Calculated properties

extra Ru atom in PSG with P:Si = 1:8, lowest-energy site per supercell, averaged over supercells by DD-PBE0 on r²SCAN geometries (remark: not checked against measurements; the glass is a bond-switching model) → (3+/2+) charge transition level above the VBM 1.74 eV, (2+/+) charge transition level above the VBM 4.35 eV, (+/0) charge transition level above the VBM 6.30 eV
Br atom elimination from RuOBr3 upon gas-phase electron capture to leave the RuOBr2⁻ anion by r²SCAN-D4//ωB97X-D3(BJ) (remark: not checked against measurements) → thermochemical threshold E_th(0 K) -0.51 eV
β-Si3N4 (P63/m), interstitial H, charge +1, atom: Si with 4 N at 1.71 to 1.83 Å, 2.2 Å from the defect by r2SCAN meta-GGA → ground-state q_Bader(Si) 3.08 e, Bader charge difference Δq of Si (defective minus pristine crystal) 0.00 e
Si in place of Al paired with C in place of N at the 180° domain wall on (21-30) in wurtzite AlN, an IDB* with a kink every 2½ cells, whose step moves those kinks, charge 0, defect at (0.333, 0.667, 0) and (-0.333, 0.333, 0) of the non-polar parent's cell, one defect per 82 Å² of wall by r²SCAN+rVV10 → distance from C to its nearest bonded neighbour in the preferred domain 1.78 angstrom, Bader charge of C in its preferred domain -3.05 e
otherwise bare Si0.25Ge0.75(001)-2×1 surface, biaxially strained by −3.0% to match the in-plane lattice of Si, reaction H* + H* → H2(g) (recombinative desorption) at neighbouring atoms of two dimers in one row (Si-H and Si-H), 2.36 nm² supercell by transition-state theory on rev-vdW-DF2//r²SCAN+rVV10 (remark: r2SCAN+rVV10 missed its lab check on barriers; a state with two lone dangling bonds may have a lower, spin-polarized form; one random arrangement of the alloy) → log10[k(300 °C)/s⁻¹] -1.4, log10[k(400 °C)/s⁻¹] 0.7, log10[k(500 °C)/s⁻¹] 2.4
H-transfer step from adsorbed CH2CH(CH)O to the Mo(111) surface, CH2CH(CH)O* → CH2CH(C)O* + H* by r²SCAN+rVV10//rev-vdW-DF2 (remark: the same calculation in rev-vdW-DF2 missed its lab check) → transition-state energy relative to the adsorbed reactant 0.29 eV
amorphous indium zinc oxide (In:Zn = 1:2 in atomic ratio) with interstitial hydrogen by HSE06 (relaxed in HSE06) (remark: a learned potential made the glass; probably too shallow; leaves out levels buried in the valence band; some of its traps are shallow in r2SCAN, and may ionise in a larger cell) → site-to-site spread (SD) of the occupied H Kohn-Sham eigenvalue, charge state -1 0.24 eV
Cu2Al3 (P-3m1), Al vacancy, site of multiplicity 1 and symmetry -3m. by RPBE + dilute-defect thermodynamics with r²SCAN vibrations (remark: the same calculation in r2SCAN missed its lab check on diffusion in compounds) → lg c_d at thermal equilibrium, 400 °C, stoichiometric material, c_d per lattice site -3.5, log10 of the equilibrium defect concentration per lattice site at 400 °C with 0.2 at.% excess Al -3.5, log10 of the equilibrium defect concentration per lattice site at 400 °C with 0.2 at.% excess Cu -3.5
amorphous phase of In-Ga-Zn-O with 2:1:1 cation stoichiometry, Ga atom (neighbours O at 1.78, 1.79 and 1.82 Å; H at 1.71 Å; nearest metal In at 3.14 Å; 1.71 Å from the defect) at an O vacancy holding one H (charge +1; as H on metal; the missing O was bonded to 3 In and 1 Ga; nearest metals In at 2.0 Å, Ga at 2.0 Å, In at 2.7 Å, In at 3.3 Å and Ga at 3.6 Å) by r2SCAN meta-GGA (remark: such values missed their lab check; a learned potential made the glass) → C_Q (e²qQ/h) of ⁷¹Ga 21.5 MHz, quadrupole asymmetry parameter η 0.29
Rh atom occupying an Ru site in amorphous Ru80P20, mean across local environments, one per site by PBEsol on r²SCAN geometries (remark: the same calculation in r2SCAN missed its lab check; a learned potential made the glass; sites were chosen for an easy hop of the host's atom) → relative activation energy for vacancy hopping vs Ru (barrier difference less binding) -0.18 eV
wurtzite AlN (P63mc), As on Al's site, charge +1, spin 1/2, about Cs symmetry, nucleus: N with 3 Al at 1.90 to 1.94 Å and 1 As at 1.94 Å, 3.32 Å from the atom with the most spin, mean of 2 alike by HSE06 hybrid DFT (remark: this charge is never the stable one) → ¹⁴N isotropic hyperfine coupling constant 56.9 MHz, b(¹⁴N) in A∥ = a + 2b 7.77 MHz, ¹⁴N nuclear quadrupole coupling constant 2.45 MHz, η 0.04, Voronoi spin population of the atom 0.157 electrons, PAW-sphere s spin population of the atom 0.019 electrons
gas-phase ligand exchange Al(CH3CH(CH3)O)(CH3)2 + Si2H6 → AlH(CH3CH(CH3)O)(CH3) + CH3SiH2SiH3 by transition-state theory with Eckart tunneling on ωB97M-V//ωB97X-D3(BJ) (remark: not checked against measurements) → log10 P_rxn (per collision, T = 100 °C, high-pressure limit) -21.3, log10 P_rxn (per collision, T = 200 °C, high-pressure limit) -18.3, log10 P_rxn (per collision, T = 300 °C, high-pressure limit) -16.3, log10 P_rxn (per collision, T = 400 °C, high-pressure limit) -14.9
normal O site near the interface of an amorphous SiO2 film on amorphous InGaZnO4, 3.2 Å into the amorphous SiO2 from interface 1, total charge +1, reaction: O-H → H on another O, sought towards the channel's middle by HISS (remark: one path at one site in one model; may include a change elsewhere in the stack; not checked against measurements) → activation energy of the forward reaction 0.91 eV, backward barrier 2.04 eV, ΔE_rxn -1.13 eV
bare (110)-oriented tantalum surface, ordered monolayer of the carboxylic acid C9H18O2 (R-COOH → RCOO* + ½ H2, R = octyl), grafting density 3.72 molecules/nm², 2 per simulation cell by r²SCAN+rVV10 on rev-vdW-DF2 geometries (remark: not checked against measurements; a carboxylate has bent over, and binds through its carbon too) → per-molecule reaction energy ΔE_r (from the uncoated surface and gaseous reactant, ΔE_r < 0 favorable) -4.44 eV
BaAu2Sb2 (P21/m), r2SCAN structure, axes b < a < c by LAK + Boltzmann transport with a constant relaxation time (remark: the same calculation in r2SCAN missed its lab check on Hall coefficients for a constant mean free path; without dispersion, so weakly bound layers or chains may lie too far apart; so anisotropic that a polycrystal's value can lie far from the mean) → ordinary Hall effect (OHE) coefficient averaged over orientations at 295 K (weak field, negative for electrons) 5.58 ×10⁻¹⁰ m³/C
P42/nmc tetragonal ZrO2, Ca on 3.12% of cation sites, compensating O vacancies on 1.56% of O sites, in-plane lattice fixed to the polar phase's (001) plane at 0% biaxial strain, most stable orientation of this phase, one Zr31CaO63 special quasirandom structure by r2SCAN meta-GGA (remark: not checked against measurements) → average ion-clamped dielectric constant ε_∞ 4.98
gas-phase ion-pair formation e⁻ + TaCl4(StBu) → TaCl4⁻ + StBu⁺ (rearranged) + e⁻ by B2GP-PLYP-D3(BJ)//ωB97X-D3(BJ) (remark: not checked against measurements; a ground state's spin is unsure) → thermochemical threshold E_th(0 K) 7.58 eV
Hf0.5Zr0.5O2 in the tetragonal P42/nmc phase, in-plane lattice fixed to the polar phase's (001) plane at 0% biaxial strain, most stable orientation of this phase, one Hf16Zr16O64 special quasirandom structure by HSE06 on r²SCAN+rVV10 geometries (remark: not checked against measurements) → computed energy band gap 5.99 eV
gas-phase reaction Ge(dmp)2 → Ge(dmp) + dmp, dmp: 3-dimethylaminopropyl by r²SCAN-D4//PBE0-D3(BJ) (remark: not checked against measurements) → enthalpy of bond dissociation at 298 K 253.4 kJ/mol
surface reaction Al(N(CH3)2)Cl2(ads) → Al(N(CH3)2)Cl(ads) + Cl(ads) on IrAl(110) with Al/Ir termination by optB88-vdW//rev-vdW-DF2 (remark: the same calculation in rev-vdW-DF2 missed its lab check) → transition-state energy relative to the adsorbed reactant 0.31 eV, transition-state energy relative to the gas-phase reactant -2.30 eV
initially unpassivated InP(110) with fluorine adsorbed to an areal density of 4.1 atoms/nm², reaction 1/2 F2(g) → F(surface), 1.47 nm² supercell by r²SCAN+rVV10 (remark: this method missed its lab check on metals; a rebuilt layer, which a real surface needn't reach) → mean energy change of the reaction on going from zero to this coverage -3.50 eV, mean ΔE_rxn from 2.7 nm⁻² up to this coverage -3.60 eV
gas-phase reaction GeH2(NMe2)2 → GeH2(NMe2) + NMe2 by ωB97M(2)//PBE0-D3(BJ) (remark: not checked against measurements) → enthalpy of bond dissociation at 298 K 302.7 kJ/mol
gas-phase ion-pair formation e⁻ + SiCl2(OEt) → SiCl(OEt)⁺ + Cl⁻ + e⁻ by PBE0-D3(BJ)//ωB97X-D3(BJ) (remark: not checked against measurements) → thermochemical threshold E_th(0 K) 8.16 eV
zinc-blende AsGa, Rh on the Ga site by HSE06 hybrid DFT (remark: a charge may not be stable) → lowest value of q among the stable charge states -2 e